DFT results

Task: estimate the PBEsol result for NaHSe (R3m).
Answer: calculated band gap 2.37 eV